First-principles data

Crystal, Method, "Shortest C-Ru distance (adsorbate C, surface Ru) [Å]", "Shortest H-Ru distance (adsorbate H, surface Ru) [Å]", Maximum C-H bond length within the adsorbate [Å], Maximum C-C bond length within the adsorbate [Å]
CH2CCH2 on Ru(10-11), rev-vdW-DF2, 2.04, 2.00, 1.15, 1.46